Simulation summary

MACE-MPA-0+D3(BJ) (machine-learned potential) gives monoclinic Y2H2Se3S in Pm a volume of 23 Å3/atom.

LDA gives Cs2SeF2Cl4 in I4/mmm a volume of 25 Å3/atom.

PBEsol gives tetragonal Rh2CoTi3 in P4/mmm a volume of 14 Å3/atom.

AM05 gives Mg2Sn2Se3Te in Cm a volume of 25 Å3/atom.

PBEsol gives rhombohedral In4BN4Sb in R3m (at a pressure of 3 GPa) a volume of 16 Å3/atom.

HSE06 predicts that Ru2NiAl3 in P4/mmm has a volume of 13 Å3/atom.

mBEEF predicts that monoclinic Pb2Sb2O4IBr in Pm has a volume of 25 Å3/atom.

HISS gives monoclinic Cu4Ni in C2/m a volume of 12 Å3/atom.